[optB88-vdW//rev-vdW-DF2] Ni adatom formation via Ni(CH3C(O)CHC(CH2)O)* → Ni* + CH3C(O)CHC(CH2)O* on the Si-terminated (111) face of NiSi2 (remark: this method puts whole depositions too far uphill): reaction energy E_rxn, non-interacting separate adsorbates = 0.18 eV
[RPBE//r2SCAN+rVV10] hydroxylated monoclinic ZrO2(-111), with 2.3 terminal OH, 2.3 bridging OH and 2.3 H2O per nm², etch step *Zr + *OH + HCl(g) → *Zr-Cl + H2O(g) (HCl turning OH into H2O), cell area 1.33 nm² (remark: not checked against measurements): ΣE(isolated products) − ΣE(isolated reactants) = -0.46 eV, E(separated products) − E(separated reactants) at the best site found = -0.41 eV, relative energy of the adsorbed product state (separated reactants = 0) = -0.85 eV, E_des of the gaseous product = 0.40 eV
[r2SCAN+rVV10] bare Ru(0001), reaction [C2H3O2]* + Hf(NO3)4 → NO3* + [C2H3O2]Hf(NO3)3* at a full inhibitor layer of acetic acid (bound by AcOH → C2H3O2* + ½ H2; 7.6 per nm²), 1.57 nm² cell (remark: not checked against measurements; a product has no bond to the surface, and might desorb): reaction energy before product desorption, relative to the separated reactants = -1.18 eV
[r2SCAN+rVV10//rev-vdW-DF2] splitting of surface-bound Mo(NH)(PF3) into surface-bound MoN(PF3) and one hydrogen adatom on the (001) face of beta-Mo2N terminated by molybdenum and nitrogen (remark: this method puts whole depositions too far uphill): reaction energy E_rxn, non-interacting separate adsorbates = 0.43 eV
[r2SCAN+rVV10] α-quartz SiO2(0001) surface with 9.7 geminal OH groups per nm², etch step (*O)2SiF2 + Cl2(g) → (*O)SiClF2 + *OCl (Cl2 breaking the Si-O back bond), cell area 1.44 nm² (remark: not checked against measurements; a ligand bridges two atoms, which the equation doesn't show): reaction energy from separated reactants to product = 1.98 eV
[RPBE//rev-vdW-DF2] the reaction CH3CH2CH2C* → CH3CH2CHC* + H* on Al-terminated Al3Ti(110) (remark: not checked against measurements): reaction energy E_rxn, non-interacting separate adsorbates = 0.43 eV
[RPBE//rev-vdW-DF2] CH2C* → CH2* + C* on Al/Ir-terminated IrAl(110) (remark: not checked against measurements): reaction energy E_rxn, non-interacting separate adsorbates = 1.34 eV
[RPBE//rev-vdW-DF2] reaction (MeCp)* + O* → cyclo[C(CH2)CHCHCHCH]* + OH* on Pt(111) (remark: not checked against measurements): reaction energy E_rxn, non-interacting separate adsorbates = -0.22 eV
[ωB97M-V//r2SCAN+rVV10] amorphous Al2O3 with 7.2 OH/nm², reaction SiMe2(nOct)(NMe2) → SiMe2(nOct)* + NMe2* (SiMe2(nOct)(NMe2) = (dimethylamino)dimethyl(octyl)silane), surface cell area 2.22 nm² (remark: not checked against measurements; one patch of a glass that a learned potential made; other bonds change too; the slab has a lower form): reaction energy before product desorption, relative to the separated reactants = -0.72 eV
[RPBE//rev-vdW-DF2] the reaction HCl* → Cl* + H* on Al-terminated RuAl(100) (remark: not checked against measurements): reaction energy E_rxn, non-interacting separate adsorbates = -1.82 eV
[rev-vdW-DF2] the reaction CH2CHCCH* → CHCHCCH* + H* on Cu(111) (remark: not checked against measurements): reaction energy E_rxn, non-interacting separate adsorbates = 0.57 eV
[rev-vdW-DF2//r2SCAN+rVV10] adsorbate-free Si(001)-(2×1) strained biaxially by −3.0% in the surface plane, reaction Sb (second layer) + Si (top layer) → Sb (top layer) + Si (second layer) (direct exchange between the top two layers; the two bonded atoms swap places directly, with no adatom or vacancy to help), 2.22 nm² supercell (remark: not checked against measurements): reaction energy = -1.25 eV
[r2SCAN+rVV10//rev-vdW-DF2] the reaction cyclo[C(C)CCHCHCH]* → CCHCHCHCC* on Rh(111) (remark: not checked against measurements; the slab's lower magnetic state isn't used): reaction energy E_rxn, non-interacting separate adsorbates = -0.42 eV
[optB88-vdW//rev-vdW-DF2] dissociation of adsorbed HCN into CH* and N* on Si-terminated t-MoSi2(112) (tetragonal) (remark: not checked against measurements; the surface itself rearranges): reaction energy E_rxn, non-interacting separate adsorbates = -0.93 eV
[optB88-vdW//rev-vdW-DF2] elementary step CH2CHC* → CHCHC* + H* on the Si-terminated (210) surface of HfSi (cell with b < c < a) (remark: not checked against measurements): reaction energy E_rxn, non-interacting separate adsorbates = 0.23 eV
[rev-vdW-DF2] the reaction C2H2* → 2 CH* on Ru/Si-terminated CsCl-type RuSi(110) (remark: not checked against measurements): reaction energy E_rxn, non-interacting separate adsorbates = 0.45 eV
[optB88-vdW//rev-vdW-DF2] the reaction Ti(NH3)Br3* → Ti(NH2)Br3* + H* on N/Ti-terminated TiN(100) (remark: this method puts whole depositions too far uphill): reaction energy E_rxn, non-interacting separate adsorbates = -0.67 eV
[rev-vdW-DF2//r2SCAN+rVV10] a-Si3N4 with 4.3 NH2/nm² and 4.3 NH/nm², reaction N-H* + Ru(EtCp)2 → N-Ru(EtCp)* + EtCpH (Ru(EtCp)2 = bis(ethylcyclopentadienyl)ruthenium) at a full inhibitor layer of butanoic acid (bound by nPrCOOH + NH2* → C4H7O2* + NH3; 4.3 per nm²), less one molecule per cell,, surface cell area 1.16 nm² (remark: not checked against measurements; its edge-sharing tetrahedra may be unusually reactive; one patch of a glass that a learned potential made; the slab has a lower form): reaction energy before product desorption, relative to the separated reactants = 2.16 eV
[optB88-vdW//rev-vdW-DF2] the reaction Ti(CH3)Cl3* → TiCl3* + CH3* on Si-terminated C49-TiSi2(021) (axes a < c < b) (remark: this method puts whole depositions too far uphill; the surface itself rearranges): reaction energy E_rxn, non-interacting separate adsorbates = -1.88 eV
[HSE06-D3(BJ)//r2SCAN+rVV10] H-terminated Si(100)-(2×1), one H per surface dimer atom, reaction Si-H* + aniline → Si-NHPh* + H2, surface cell area 1.18 nm² (remark: not checked against measurements): reaction energy before product desorption, relative to the separated reactants = -0.46 eV, ΔEr for non-interacting reactants going to non-interacting products = -0.38 eV, ΔE_des (gaseous product) = 0.09 eV
[PBE0-D3(BJ) on r2SCAN+rVV10 geometries] GeO2 (amorphous), reaction Ge-O + H2 → Ge-H + H-O of one molecule with one Ge-O bond, on average for 3 bonds taken as representative (remark: the same calculation in r2SCAN+rVV10 missed its lab check on reaction energies; a learned potential made the glass; reducing the cations instead may be far more favourable): energy of the product minus that of the free molecule plus the empty glass = 0.34 eV
[r2SCAN+rVV10] bare Mo(110) slab, reaction MoOF4 → MoOF3* + F* at a full inhibitor layer of aniline (bound by aniline → C6H6N* + ½ H2; 2.6 per nm²), less one molecule per cell,, surface cell area 1.54 nm² (remark: not checked against measurements): reaction energy before product desorption, relative to the separated reactants = -5.07 eV
[rev-vdW-DF2//r2SCAN+rVV10] amorphous HfO2 with 6.7 OH/nm², reaction O-H* + Ru(tmm)(CO)3 → O-Ru(CO)3(tmm·H)* (Ru(tmm)(CO)3 = tricarbonyl(trimethylenemethane)ruthenium) at a full inhibitor layer of ethanol (bound by EtOH + OH* → C2H5O* + H2O; 5.9 per nm²), less one molecule per cell,, surface cell area 1.19 nm² (remark: not checked against measurements; one patch of a glass that a learned potential made): reaction energy before product desorption, relative to the separated reactants = 1.49 eV
[rev-vdW-DF2] reaction H2* + Cl* → HCl* + H* on Si-terminated TiSi(210) (axes b < c < a) (remark: not checked against measurements): reaction energy E_rxn, non-interacting separate adsorbates = 1.13 eV